First-principles data

1. A15 trimolybdenum silicide, uniaxial [001] strain of -4.5%, laterally clamped: M11-L (remark: doubtful) density of states within about 0.2 eV of the Fermi level 0.427 states/eV per atom
2. mercury aluminum telluride (HgAl2Te4) in P-42m: DFT-LDA shear modulus (Hill average) 17.74 GPa, Young's modulus (Hill average) 45.97 GPa, elastic constant C11 54.79 GPa, elastic constant C12 37.89 GPa, elastic constant C13 26.35 GPa